Computed values

* bare Ir(111), surface Ir atom (bonded to 9 Ir, and to Co of the adsorbate; level with the adsorbate-free surface's top heavy atom; one of 3 alike) beside reacted CoCp(CO)2 (split into C5H5Co (on Ir) and 2 × CO (on Ir)), coverage 0.98 per nm²: RPBE ΔSCF on r2SCAN+rVV10 geometries (remark: its lab check passed, but had no case like this; other products may be lower) Ir 4f7/2 XPS peak position on a Fermi-referenced binding-energy scale calibrated with one measured line 60.46 eV, Ir 4f7/2 binding energy shift relative to the substrate peak -0.34 eV